{"formula": "NiAl2", "sg": "I4/mmm", "case": "+2.25% shear strain between [001] and [100]", "xc": "DFT (PBEsol)", "lowest zone-center optical phonon frequency (negative if imaginary) [1/cm]": 194.5}
{"formula": "Zn3SiS", "sg": "P3m1", "xc": "MACE-MPA-0 (machine-learned potential)", "lowest zone-center optical phonon frequency (negative if imaginary) [1/cm]": 34.25}
{"formula": "ordered HgSe0.8Te0.2", "sg": "I-4m2", "case": "+2% [001] uniaxial strain, lateral dimensions fixed", "xc": "MACE-MPA-0 (machine-learned potential)", "lowest zone-center optical phonon frequency (negative if imaginary) [1/cm]": 21.39}
{"formula": "AgLuS2", "sg": "R-3m", "case": "at the lattice parameters of KLuS2", "xc": "DFT (PBEsol)", "lowest zone-center optical phonon frequency (negative if imaginary) [1/cm]": -64.32, "mean clamped-ion dielectric constant": 7.452, "mean long-wavelength refractive index": 2.730}
{"formula": "ordered W0.75Mo0.25O3", "sg": "P4", "case": "biaxial ε_∥ = -1%, (100) plane", "xc": "DFT (PBEsol)", "lowest zone-center optical phonon frequency (negative if imaginary) [1/cm]": -204.7}
{"formula": "Ti3Mo4", "sg": "C2/m", "xc": "PET-OMAD-S (machine-learned potential)", "lowest zone-center optical phonon frequency (negative if imaginary) [1/cm]": 122.5}
{"formula": "Pb3CdSn2S6", "sg": "Cmmm", "xc": "MACE-MPA-0 (machine-learned potential)", "lowest zone-center optical phonon frequency (negative if imaginary) [1/cm]": -93.94}
{"formula": "ordered In0.5Al0.5Sb", "sg": "P3m1", "case": "biaxially strained by +1% in the (0001) plane, cell otherwise fixed", "xc": "DFT (PBEsol)", "lowest zone-center optical phonon frequency (negative if imaginary) [1/cm]": 36.76}